{"formula": "PdPtTi4", "sg": "P4/mmm, no. 123", "xc": "HSE", "calculated E_g [eV]": 0.0}
{"formula": "Br6LuSb", "sg": "C2, no. 5", "xc": "HSEsol", "calculated E_g [eV]": 3.8}
{"formula": "La3YSc2Se3S3", "sg": "Cm", "xc": "HSE", "calculated E_g [eV]": 0.0}
{"formula": "Cd2MgSSeTe", "sg": "Cm, no. 8", "xc": "HSE", "calculated E_g [eV]": 1.9}